First-principles data

Crystal  Symmetry  System  Method  Remark  Result
gas-phase reaction Zn(OMe)2 + H2S → Zn(OMe)(SH) + MeOH  -  -  transition-state theory on PBE0-D3(BJ)  not checked against measurements; the reactants first form a complex; the barrier from the reactants' complex may be much higher  log10 of the rate per molecule in s⁻¹ under 100 Pa of the co-reactant (200 °C) 6.1; log10 of the rate per molecule in s⁻¹ under 100 Pa of the co-reactant (300 °C) 5.6; log10 of the rate per molecule in s⁻¹ under 100 Pa of the co-reactant (400 °C) 5.2
wurtzite GaN containing 16.7 at.% boron relative to total cations  -  (0001)-oriented film at +3% biaxial strain, single Ga40B8N48 special quasirandom structure, monodomain  LDA  not checked against measurements  piezoelectric constant e33 1.17 C/m²; piezoelectric constant e31 -0.04 C/m²; piezoelectric constant e15 -0.07 C/m²; piezoelectric constant e31,f of a clamped film -0.32 C/m²
gaseous Ta(tBu)Cl4  -  -  PBE0-D3(BJ)  -  Ta-C distance (centre to ligand) 2.146 Å; shortest Ta-Cl distance (centre to ligand) 2.294 Å; longest Ta-Cl distance (centre to ligand) 2.320 Å; intrinsic atomic orbital charge on the central Ta 1.35 e; Bader charge on the central Ta 2.50 e
non-crystalline SiO2 with 4.1 surface OH groups per square nanometer  -  reaction Ru(tmm)(CO)3 → Ru(tmm)(CO)2* + CO (Ru(tmm)(CO)3 = tricarbonyl(trimethylenemethane)ruthenium) at a full inhibitor layer of benzotriazole (bound by benzotriazole + OH* → C6H4N3* + H2O; 2.1 per nm²), less one molecule per cell,, 10 Pa gas pressure, 1.45 nm² cell  transition-state theory on HSE06-D3(BJ)//r2SCAN+rVV10  not checked against measurements; a lower path may exist; from a constrained structure, not a true saddle; one patch of a glass that a learned potential made; the reference layer relaxed to a lower form; the slab has a lower form; with estimated vibrations  log10 of the net rate per site in s⁻¹, ignoring competing reactions (150 °C) -19.3; log10 of the net rate per site in s⁻¹, ignoring competing reactions (250 °C) -15.9; log10 of the net rate per site in s⁻¹, ignoring competing reactions (350 °C) -13.6
a-InGaZnO (In:Ga:Zn = 2:2:1)  -  Ga atom (bonded to 4 O; 3.48 Å from the defect) at interstitial H (charge -1; as H on metal; nearest metals Ga at 1.6 Å, In at 2.7 Å, Zn at 2.8 Å, In at 3.1 Å and Ga at 3.5 Å)  LAK on r2SCAN geometries  such values missed their lab check; a learned potential made the glass; usually not the lowest form at this charge; includes a lasting rearrangement of the glass  quadrupole coupling C_Q of ⁷¹Ga 21.3 MHz
trigonal Ni2In3  P-3m1  r2SCAN-relaxed structure  LAK  -  ballistic conductance per area (across the (0001) plane) 0.405 ×10¹⁵ S/m²; ballistic conductance per area (across the (10-10) plane) 0.527 ×10¹⁵ S/m²; ballistic conductance per area (across the (11-20) plane) 0.517 ×10¹⁵ S/m²; ballistic conductance per area (across the (10-11) plane) 0.498 ×10¹⁵ S/m²
polar orthorhombic (Pca21) ZrO2 with Gd on 6.25% of the cation sites and compensating vacancies on 1.56% of the O sites  -  epitaxially strained to the (001) plane of the polar phase at +1% biaxial strain, in its own lowest-energy orientation, single Zr30Gd2O63 SQS  LDA  not checked against measurements  energy relative to the polar Pca21 film -4.9 meV per formula unit
CH3CH2CH_ads on molybdenum (110)  -  -  r2SCAN+rVV10//rev-vdW-DF2  the same calculation in rev-vdW-DF2 missed its lab check  formation energy (against CH4(g) and H2(g)) 1.38 eV
rutile SnO2  -  Al_{Sn} defect, defect charge -1, conc. 1E20 cm-3, temp. 300 K, relaxation-time approx., w/o free-carrier scattering  HSE06 (partly with r2SCAN force constants) + T-matrix and Boltzmann transport  the same calculation in r2SCAN missed its lab check on dopants that give free carriers; the defect's scattering is probably a little low  phonon frequency (below which 50% of the heat is carried) 2.7 THz; phonon mean free path (below which 50% of the heat is carried) 85 nm
a-InGaZnO4 (low density, 5.24 g/cc)  -  Ga atom (neighbours O at 1.84, 1.86 and 1.89 Å; H at 1.53 Å; nearest metal Zn at 2.85 Å; 1.53 Å from the defect) at an O vacancy holding one H (charge -1; as H on metal; the missing O was bonded to 2 In and 1 Ga; nearest metals In at 1.6 Å, In at 2.0 Å, In at 2.9 Å, In at 3.5 Å and Ga at 3.5 Å)  r²SCAN  such values missed their lab check; a learned potential made the glass; metals trap two of the electrons, and in HSE06 such forms are almost never as stable as charge +1  quadrupole coupling C_Q of ⁷¹Ga -27.0 MHz; field-gradient asymmetry η 0.09
hexagonal WC  P-6m2  vacancy-assisted cobalt migration, replacing carbon, with a carbon-site vacancy as its partner  PBEsol on r2SCAN geometries  not checked against measurements  solute-vacancy binding energy (positive if they attract) 0.93 eV
formation of H2O and Ge(OH)4 from H2O2 and GeH(OH)3 in aqueous solution  -  1 M undissociated species in pure water, implicit solvent only  ωB97M-V/SMD//B3LYP-D4  checked against only a few measurements  Gibbs energy of reaction at 25 °C -372.4 kJ/mol; electronic energy of reaction -389.8 kJ/mol
gaseous RuH2(CO)  -  name: carbonyldihydridoruthenium  CCSD(T)//ωB97X-D3(BJ)  not checked against measurements; a ground state's spin is unsure  adiabatic ionization energy (the cation is rearranged) 8.29 eV
single-atom F adsorbate on the mixed Al+Ir termination of IrAl(110)  -  -  rev-vdW-DF2  -  shortest bond from adsorbate F to surface Al 1.69 Å
reaction SiH2F2(a) → SiH2F(a) + F(a) on δ-Ni2Si(100), Ni termination, b < a < c axis convention  -  -  optB88-vdW//rev-vdW-DF2  not checked against measurements  reaction energy (each species adsorbed separately) 0.48 eV
Si  -  B_{Si}-Si_{i} pair, charge 0, spin 1/2, about Cs symmetry, nucleus: Si with 1 B at 1.98 Å and 3 Si at 2.36 to 2.53 Å, part of the defect, 1.98 Å from the atom with the most spin  PBEsol on HSE06 geometries  this charge is never the stable one; the isotropic part lacks core polarization  isotropic ²⁹Si hyperfine coupling a -22.0 MHz; axial ²⁹Si hyperfine coupling b (A∥ = a + 2b) -7.64 MHz
gas-phase reaction HfCl3(OCH2CF3) → HfCl3 + OCH2CF3  -  -  a collision-limit estimate on CCSD(T)//PBE0-D3(BJ)  not checked against measurements  log10 of an upper bound on the high-pressure rate constant in s⁻¹ (200 °C) -38.9; log10 of an upper bound on the high-pressure rate constant in s⁻¹ (300 °C) -28.7; log10 of an upper bound on the high-pressure rate constant in s⁻¹ (400 °C) -21.6
decomposition of adsorbed Al(CH3)F2 to adsorbed AlF2 and adsorbed CH3 on Al/Co-terminated CoAl(110)  -  -  harmonic transition-state theory on r2SCAN+rVV10//rev-vdW-DF2  the same calculation in rev-vdW-DF2 missed its lab check on barriers; no saddle, as the path falls straight to the products; the slab's lower magnetic state isn't used  log10 of the forward rate constant in s⁻¹ (200 °C) 11.4; log10 of the forward rate constant in s⁻¹ (300 °C) 11.4; log10 of the forward rate constant in s⁻¹ (400 °C) 11.5; log10 of the backward rate constant in s⁻¹ (300 °C, per site at unit coverages) 7.3; log10 of the reaction probability per collision from the gas (300 °C) 0.0
monoclinic HfO2  -  Ir_{Hf} defect  HSE06  -  zero phonon line (electron capture at charge 0) 3.09 eV; relaxation energy (electron capture at charge 0) 0.89 eV; mean phonon energy (electron capture at charge 0) 70 meV; lower bound on the Huang Rhys factor (electron capture at charge 0) 12.8; classical barrier to nonradiative capture (electron capture at charge 0) 1.35 eV; emission peak if radiative (electron capture at charge 0) 2.20 eV
a-Si3N4 with an areal density of 4.3 per nm² for NH2 and 4.3 per nm² for NH  -  reaction [C5H7O2]* + MoCp2H2 → H* + [C5H7O2]MoH(C5H5)2 (MoCp2H2 = bis(cyclopentadienyl)dihydridomolybdenum) at a full inhibitor layer of acetylacetone (enol) (bound by Hacac + NH2* → C5H7O2* + NH3; 3.4 per nm²), less one molecule per cell,, 10 Pa gas pressure, 1.16 nm² cell  transition-state theory on optB88-vdW//r2SCAN+rVV10  not checked against measurements; a higher saddle may lie on the way; a spectator ligand has slipped on or left its metal; an unconfirmed saddle; its edge-sharing tetrahedra may be unusually reactive; one patch of a glass that a learned potential made; the slab has a lower form; with estimated vibrations  log10 of the rate constant of the reaction from the adsorbed state in s⁻¹ (250 °C) -31.3
CoCl2 + N2H4 → Co(NH2NH)Cl + HCl (gas-phase protonolysis)  -  -  PBE0-D3(BJ)//ωB97X-D3(BJ)  the same calculation in ωB97M-V missed its lab check on transition metals' reaction enthalpies  reaction enthalpy at 298 K 67.1 kJ/mol
Si etch reaction in which HF2⁻(aq) accompanied by NH4⁺(aq) cleaves the Si-Si bond of the model cluster Si(OH)3-SiH3  -  with 3 extra water molecules treated explicitly, 1 mol L⁻¹ preassembled etchant, via an associative pathway  ωB97M-V/SMD//B3LYP-D4  this method missed its lab check  gas-phase electronic part of the Gibbs energy barrier at 25 °C 30.1 kJ/mol; continuum solvation part of the Gibbs energy barrier at 25 °C -16.1 kJ/mol; zero-point part of the Gibbs energy barrier at 25 °C 6.6 kJ/mol; thermal enthalpy part of the Gibbs energy barrier at 25 °C -1.8 kJ/mol; entropic (-TΔS) part of the Gibbs energy barrier at 25 °C 54.9 kJ/mol
clean GaN(11-20)  -  reaction Be (adatom) + Ga (top layer) → Be (top layer) + Ga (adatom) (an adatom's exchange into the top layer), 1.14 nm² cell  transition-state theory on ωB97M-V//r2SCAN+rVV10  not checked against measurements  log10 of the rate constant of crossing the barrier in s⁻¹ (700 °C) 9.1; log10 of the rate constant of crossing the barrier in s⁻¹ (900 °C) 9.8; log10 of the rate constant of crossing the barrier in s⁻¹ (1100 °C) 10.3
layered hexagonal Al0.67Sc0.33N doped with 8.33 cat% La, held flat  -  +3% biaxial strain relative to the wurtzite phase's (0001) plane, one Al28Sc16La4N48 SQS cell  r2SCAN+rVV10  -  effective coordination number of Al 3.9; mean bond length of Al 1.932 Å; effective coordination number of Sc 4.4; mean bond length of Sc 2.098 Å; effective coordination number of La 4.7; mean bond length of La 2.323 Å